Crystal & Symmetry & Method & Formation energy per atom [eV atom⁻¹] \\
\hline
In3AlAs2Sb2 & Pmm2 & r2SCAN meta-GGA & -0.32 \\
In$_2$S$_5$Sr$_2$ & Ima2, No. 46 & DFT (PBEsol) & -1.26 \\